Calculated properties

| formula | symmetry | theory | average volume per atom [Å3/atom] |
|---|---|---|---|
| rhombohedral GaB4NP4 | R3m, rhombohedral | HSE06 | 11.9 |
| cubic TaNb3C4 | Pm-3m, cubic | PBEsol | 11.0 |